Simulation summary

At the PBE0 level, orthorhombic gadolinium aluminate shows an elastic constant C33 of 394 GPa, an elastic constant C44 of 147 GPa and an elastic constant C66 of 162 GPa.